Formula	Symmetry	Case	Method	Remark	E$_{vac}$ − E$_{F}$ [eV]
TiVAs(100) surface	P4/nmm	7.1 Å film	r2SCAN meta-GGA	-	4.01
Ag4CuIn	P4/mmm	(110) surface, 4.2 Å film	DFT (PBEsol)	-	4.48
WCo$_{2}$Ni	-	film, in (100) orientation,, about 9 Å thick ({110} on the underlying tetragonal axes), with Pt for the outermost Co	optB86b-vdW	-	5.48
CaPtZn$_{3}$	-	film, in (110) orientation,, about 10 Å thick ({112} on the underlying tetragonal axes), with Ba for the outermost Ca	HSE06 hybrid DFT	-	2.80
Ni$_{2}$Zn$_{2}$Ge(10-10) surface	P-3m1	10.2 Å film	r2SCAN meta-GGA	-	4.38
NbPd$_{2}$	-	film, in (110) orientation,, about 9 Å thick	DFT (PBEsol)	-	4.81
β-zirconium monosilicide(100) surface	Cmcm	7.5 Å film	HSE06 hybrid DFT	-	3.98
Zr$_{3}$Ta$_{2}$C$_{5}$(100) surface	C2/m	9.3 Å film	DFT (PBEsol)	-	4.58
Pd$_{5}$Ag(010) surface	Cmmm	17.6 Å film	vdW-DF3-opt2	-	5.48
Rh$_{3}$Sn$_{4}$(10-11) surface	R-3m	10.5 Å film	DFT (PBEsol)	-	4.30
Sc$_{2}$Pd$_{3}$Au$_{4}$(100) surface	C2/m	8.6 Å film	DFT-LDA	-	4.03
Mg$_{4}$PdAu$_{2}$	-	film, in (0001) orientation,, about 15 Å thick (on the ordered crystal's own axes), with Al for the outermost Mg	DFT (PBEsol)	-	4.43
Ba$_{2}$IrO$_{3}$(010) surface	Immm	6.0 Å film	DFT (PBEsol)	-	3.08
YNi$_{2}$Ga(11-20) surface	P6$_{3}$/mmc	10.2 Å film	DFT (PBEsol)	-	4.07
CsPo(11-20) surface	P6$_{3}$/mmc	12.4 Å film	DFT (PBEsol)	doubtful	2.98
CaZn(11-20) surface	R-3m	4.3 Å film	HSE06 hybrid DFT	-	2.97